Simulation summary

SrRuF6 (space group C2) / r2SCAN / rms displacement along one axis at 298 K (Sr) 0.103 Å / rms displacement along one axis at 298 K (Ru) 0.101 Å / rms displacement along one axis at 298 K (F) 0.149 Å
film of trigonal La<sub>2</sub>O<sub>3</sub>(0001) on tetragonal PbClF(001) / r2SCAN+rVV10 with HSE06 band edges (remark: this method missed its lab check) / conduction offset (film less substrate) 1.77 eV